Computed values

formula, system, method, remark, shift in the O K-edge absorption threshold with respect to the same atom without the defect [eV], O K-edge absorption centroid shift relative to the same atom without the defect [eV]
amorphous InGaZnO4 of low density (4.75 g/cm³), "O atom (neighbours Ga at 1.86 Å (which has 4 O), Zn at 1.99 Å (4 O), In at 2.13 Å (5 O); 1.7 Å from the defect) at an O vacancy (charge +2; the missing O was bonded to 1 In, 1 Ga and 1 Zn; nearest metals Zn at 2.0 Å, In at 2.3 Å, Ga at 2.9 Å, Zn at 3.2 Å and Ga at 3.3 Å)", LAK with a full core hole on r2SCAN geometries, such values missed their lab check; a learned potential made the glass, 0.21, -0.11